Computed values

- Bi2Mg2Sr [P-1, #2], sodium replacing strontium (NaSr), 1 out of 5: r2SCAN+SOC (remark: doubtful: it includes the strain energy of another functional's geometry) substitution energy E_sub 1.36 eV
- Ta2HfN(100) surface [P4/nmm, #129], film thickness 8.1 Å: DFT-r2SCAN calculated Eg 0.00 eV
- NbTa3 [P4/mmm, #123], neutral vacancy on the tantalum sublattice (VTa) (next to 8 Ta), 32-atom supercell: DFT-r2SCAN average outward relaxation of the first-neighbor shell around the defect -0.146 Å, largest atomic shift in the host crystal 0.147 Å
- Sc3O [R-3c], (10-10) surface, 8.1 Å film: SG4 average DOS within approximately ±0.2 eV of the Fermi level 1.248 states/eV per atom
- Ba2Au2SnAs [P-6m2], Zn substituting for As, 1 in 4: DFT (LDA) average DOS within approximately ±0.4 eV of the Fermi level 0.500 states/eV per atom
- ReMo2WSe8 [Pm, #6], sheet, 2 ML: rVV10 average DOS within approximately ±0.2 eV of the Fermi level 0.586 states/eV per atom
- wolframite-type VInO4 [P2/c, #13], yttrium replacing indium (Y_In), 1 out of 4: DFT-HSE06 calculated largest energy gap near the Fermi level 3.255 eV, calculated HOMO-LUMO gap 3.255 eV
- Sn2InAu4Sb [Pmm2, #25]: DFT-r2SCAN (remark: doubtful: the k-mesh, or the interpolation on it, may be too coarse) a-axis lattice constant 3.997 Å, cell parameter along the b axis 4.063 Å, c-axis length 10.84 Å
- In2Ag4Cu2Au [Cm, #8]: DFT-PBEsol incompressibility 117 GPa
- PbCoO6At [P312, #149], neutral vacancy on the oxygen sublattice (VO), 27-atom supercell, referenced to the pure elements: DFT-r2SCAN formation energy 1.06 eV
- HfTeSe4 [P2/m, #10], sheet, 4 ML: rVV10 ionization potential 5.73 eV
- SrBaSbI(11-20) surface [R3m, #160], film thickness 4.9 Å: DFT-HSE06 surface energy 0.43 J/m2
- ZrPbF6(110) surface [Cmme, #67], film thickness 12.5 Å: PET-OMat-S (machine-learned potential) surface energy 0.27 J/m2
- Al7Ag [R-3m, #166]: EAM (force field) incompressibility 84 GPa
- NaK2BP2 [C2/m, #12]: DFT (LDA) formation energy from the elements -0.41 eV atom⁻¹
- Cu3Sr5 [Fmmm, #69], neutral vacancy on the copper sublattice (VCu) (9-fold site), 32-atom simulation cell, Cu-rich chemical potentials: SOGGA11 (remark: doubtful: it includes the strain energy of another functional's geometry) formation energy 0.61 eV